HSE gives IrMnLi4O6 in C2 a calculated band gap of 1.61 eV.
r2SCAN+rVV10 predicts that YbRb2Br4 in I4/mmm has a V_zz(Rb) of -1.83 ×10²¹ V/m², a (V_xx − V_yy)/V_zz at the Rb site of 0.00, a magnitude of the Rb quadrupole coupling constant of 5.92 MHz and a highest NQR transition frequency for Rb of 2.96 MHz.
r²SCAN predicts that Pt4CeP2 in Pnma has an electron occupation of the 5d subshell per cerium atom of 2.2, a centroid of the occupied Ce 5d PDOS (E_F = 0) of -3.69 eV, an electron occupation of the 4f subshell per cerium atom of 1.2, a centroid of the occupied Ce 4f PDOS (E_F = 0) of -0.52 eV, an electron occupation of the 5d subshell per platinum atom of 8.8 and a centroid of the occupied Pt 5d PDOS (E_F = 0) of -3.93 eV.
r²SCAN predicts that glaserite-type V2ErK3O8 in P-3m1 has a first-neighbor distance r(V–O) of 1.64 angstrom, a first-neighbor distance r(Er–O) of 2.22 angstrom and a first-neighbor distance r(K–O) of 2.55 angstrom.